Computed values

At the r2SCAN level, Sr3Au2Ga4 (C2/m) shows a ΔH_f of -0.66 eV per atom.

According to r2SCAN, yttrium silver selenide (Y2AgSe) (Cmcm) has a reflectance (λ = 450 nm) of 28 %, a reflectance (λ = 550 nm) of 43 %, a reflectance (λ = 633 nm) of 58 % and a reflectance (λ = 650 nm) of 59 %.

At the r2SCAN level, Ti2TaNi2Al5 (P4/mbm) shows a volume-specific absorption cross-section σ_abs/V of a small sphere in H₂O (400–700 nm) of 16 μm²/μm³ and a volume-specific absorption cross-section σ_abs/V of a small sphere in H₂O (700–1350 nm) of 5.1 μm²/μm³.

At the r2SCAN level, intermetallic AcPtSn2 (Cmcm) shows a Pt–Sn nearest-neighbor distance of 2.64 Å and an Ac–Sn nearest-neighbor distance of 3.54 Å.

According to r2SCAN, intermetallic Ni14ZnAl (Amm2) has a Fermi-level DOS projected onto Ni 3d orbitals (per eV per Ni atom) of 1.05, a Fermi-level DOS projected onto Zn 3d orbitals (per eV per Zn atom) of 0.013 and a Fermi-level DOS projected onto Al 3p orbitals (per eV per Al atom) of 0.22.

At the HSE06 level, manganese tin oxide (MnSnO4) (Cmmm) shows a computed minimum direct energy gap of 2.81 eV and a bandgap calculated with spin–orbit coupling (SOC) of 2.35 eV.

At the r2SCAN level, nickel copper boride (Ni2CuB) (C2/m) shows a plasma energy of 4.68 eV, a root mean square (RMS) electron velocity on the Fermi surface of 4.49 ×10⁵ m/s, an interconnect figure of merit ρλ of 10.5 ×10⁻¹⁶ Ω m², a lowest free-carrier plasma energy of 3.77 eV, a maximum plasma energy ħω_p of 5.24 eV and a resistivity–mean free path product along the best axis of 8.07 ×10⁻¹⁶ Ω m².

At the r2SCAN level, Mg4AgGa2 (Cmmm) shows a real dielectric function ε_1(633 nm) of -10 and an ε_2 at 633 nm of 26.

At the r2SCAN level, Y5ON4 (Immm) shows a mean Bader basin volume V_Bader of Y of 13.2 Å^3, a mean Bader basin volume V_Bader of O of 14.3 Å^3 and a mean Bader basin volume V_Bader of N of 16.1 Å^3.

At the r2SCAN level, actinium zinc silicide (Ac2Zn6Si3) (P-62m) shows an electric field gradient V_zz at Ac of -5.14 ×10²¹ V/m², an Ac-site field-gradient asymmetry parameter of 0.00, an electric field gradient V_zz at Si of 1.82 ×10²¹ V/m² and a Si-site field-gradient asymmetry parameter of 0.04.

At the r2SCAN+rVV10 level, Ge(SO4)2 (C2/c) shows a m*_DOS (electrons) of 1.1 m_0, a CB effective density of states at 300 K of 2.8e+19 per cm³, an energy separation to the next conduction band of 1.37 eV, a m_h* of 13 m_0, a hole density-of-states effective mass of 21 m_0 and a VB effective density of states at 300 K of 2.4e+21 per cm³.

According to r2SCAN+rVV10 shifted to the HSE06 gap, C15H10BBrF2N2 (P-1) has a principal refractive index at 589 nm (axis inclined 50° to c) of 1.64, a principal refractive index at 589 nm (axis inclined 41° to c) of 2.33 and a principal refractive index at 589 nm (39° from b) of 3.24.